Computed values

PBEsol on r2SCAN+rVV10 geometries predicts that a freestanding (-111)-oriented monoclinic ZrO2 (P21/c) thin film with a thickness of 5 cation layers (each surface carrying 2 added H2O per 44 Å²) (remark: not checked against measurements; sensitive to the arrangement of H) has a vacuum-level difference ΔE_vac between the two sides (absolute value) of 0.00 eV.